Calculated properties

Fe3Ir2Y in P6/mmm, No. 191 | GGA-PBE | crystal density: 11.18 g/cm3 | E_compound − E_competing phases: 178 meV/atom | cohesive energy: 5.82 eV per atom | total DOS at the Fermi energy: 1.06 per eV per atom
BrIrSe in C2/m, No. 12 | r²SCAN+D4 | crystal density: 8.47 g/cm3 | E_compound − E_competing phases: 41 meV/atom